DFT results

With RPBE, we obtain for Si-site Mo at the coincidence heterointerface of CoSi2(111) (Si termination) with Ru(0001) (one solute atom per 0.86 nm², matched at 7:13 surface cells, rotated by 5.2°, Ru strained by 2% and 2%) (remark: the same calculation in r2SCAN missed its lab check; an idealized interface, with no sites tried inside the Ru; the conductor would break within itself first) a change in Griffith work of interfacial separation per solute atom (Rice-Wang, negative if embrittling), solute on the ruthenium fracture surface of 2.10 eV.